First-principles data

Formula, Symmetry, System, measured, Theory, Remark, Result
BiInSb6Te12, P1, "neutral missing tellurium atom (site 1 of 12), 40-atom cell, from the pure elements", -, mBEEF, doubtful: it includes the strain energy of another functional's geometry, formation energy 1.38 eV
In2GaAlSe6, C2/c, "(001) surface plane, 10.5 Å film", -, DFT-HSE06, -, calculated band gap Eg 2.31 eV
Si2C, I-4m2, "(100) surface plane, 8.1 Å film", -, DFT-HSE06, -, calculated band gap Eg 0.00 eV
MgYSc, P4/nmm, "(100) surface plane, 8.4 Å film", -, v2-sregTM, -, work function Φ 3.26 eV
AsSeCl, C2/m, "sheet, 1 layer", -, rVV10, -, average electron effective mass 0.26 m0
GdBiSO2, Cm, -, -, DFT-PBEsol, -, magnetic moment 1.40 μB per atom
Au3Cu2, C2/m, -, -, PET-MAD-S 1.6 (machine-learned potential), -, atomic volume 15.4 Å3/atom
Pt3SSe3Te2, Cm, "(010) surface, 5.8 Å film", -, DFT-PBEsol, -, density of states within about 0.2 eV of the Fermi energy 0.387 states/eV per atom
InSiTe3, P-31m, "cobalt substituting for indium, 1 in 6", -, DFT (LDA), -, calculated maximum gap around the Fermi energy 0.307 eV; calculated ε(lowest unoccupied) − ε(highest occupied) 0.307 eV
InAu2Sb, P4/mmm, -, -, MS-B86bl, doubtful: it includes the strain energy of another functional's geometry, E_f -0.15 eV atom⁻¹
rorisite (CaFCl), -, "neutral missing chlorine atom, under +1.2% of biaxial strain in the (001) plane, 24-atom cell, from the pure elements", -, DFT-PBEsol, -, formation energy 4.46 eV
Ir5Sn7, I4mm, "platinum substituting for iridium (9-fold site), 1 in 15", -, rev-vdW-DF2, -, density of states within about 0.4 eV of the Fermi energy 0.367 states/eV per atom
Rb2Be8As5P, P2/m, -, -, DFT-r2SCAN, -, atomic volume 17.7 Å3/atom
Hf2Nb3TiC6, C2/m, -, -, DFT-PBEsol, -, Debye temperature (elastic) 693.4 K
Ti2RuAu, P4/mmm, "(110) surface plane, 10.7 Å film", -, DFT-r2SCAN, -, average nearest-neighbor distance ⟨dNN⟩ 2.624 Å; film thickness measured between the outermost atomic centers 8.678 Å; closest atom–atom distance 2.504 Å
NbAu2, P6/mmm, "(10-10) surface, 16.0 Å film", -, DFT (LDA), -, density of states within about 0.2 eV of the Fermi energy 0.736 states/eV per atom
CdC2O4, P21/c, "Si substituting for C, 1 in 8", -, r²SCAN+D4, -, ΔE_sub -2.01 eV
TaO2F, Imma, -, "TaO2F (Pm-3m): optical gap = 4.1 eV (powder, diffuse reflectance)", DFT-PBEsol, -, calculated maximum gap around the Fermi energy 2.523 eV; calculated ε(lowest unoccupied) − ε(highest occupied) 2.523 eV
MgZn2Se2Te, Imm2, "gold substituting for magnesium, 1 in 5", -, DFT-PBEsol, "doubtful: the moment doesn't fit the electron count, so bands are partly filled on this k-mesh", total magnetization of the cell 0.777 Bohr magnetons; maximum spin magnetic moment on a single atom 0.130 Bohr magnetons
CaPd2GeSi, P4/nmm, -, -, r²SCAN+SOC, -, density of states within about 0.4 eV of the Fermi energy 0.475 states/eV per atom
In3Al2P5, Cm, "(010) surface, 8.1 Å film", -, DFT-r2SCAN, -, electron affinity χ 3.93 eV
Sc8SnBi3, I4mm, -, -, DFT-r2SCAN, -, E_f -0.67 eV atom⁻¹
Zr3TaSi2, Fmm2, "neutral missing tantalum atom, 36-atom cell", -, SCAN+rVV10, -, density of states within about 0.4 eV of the Fermi energy 0.532 states/eV per atom
Mo5S6Se4, Cm, "2D sheet, 2 layers", -, optB88-vdW, -, IP 5.52 eV
Ge6SSeTe4, P3m1, "chlorine substituting for sulfur, 1 in 4", -, MS2, doubtful: it includes the strain energy of another functional's geometry, ΔE_sub 0.19 eV
Y2Zn4GaAl3, P-4m2, "Hg substituting for Ga, 1 in 4", -, DFT-HSE06, -, density of states within about 0.4 eV of the Fermi energy 0.229 states/eV per atom
Ru9Zn7Sb8, Fm-3m, "indium substituting for zinc (8-fold site), 1 in 7", -, rev-vdW-DF2, -, density of states within about 0.4 eV of the Fermi energy 0.518 states/eV per atom
GaAl4P2Sb3, Cm, "Se substituting for Sb (next to 2 Al and 2 Ga), 1 in 9", -, DFT-r2SCAN, -, a-axis length 7.199 Å; b lattice parameter 20.62 Å; c 4.146 Å; average of the 4 shortest interatomic distances from the doping site 2.601 Å; ΔV/V (per-atom volumes) -1.312 %
MgAgCl3, P-31m, "(10-10) surface plane, 5.7 Å film", -, DFT-PBEsol, -, IP 7.05 eV
wurtzite ZnS, P6_3mc, "zirconium substituting for zinc, 1 in 18", -, AM05, doubtful: it includes the strain energy of another functional's geometry, ΔE_sub 1.29 eV
Hg2Zn3Se4Te, Imm2, -, -, Stillinger-Weber (force field), -, atomic volume 25.8 Å3/atom
MgMnCu2S4, I-42m, -, -, PBEsol+DMFT, "doubtful: differences from other cells or methods may come from unequal k-meshes, smearings or other settings", largest persistent d-electron local moment in the paramagnet 3.575 Bohr magnetons; maximum short-time (τ = 0) d-shell moment 3.788 Bohr magnetons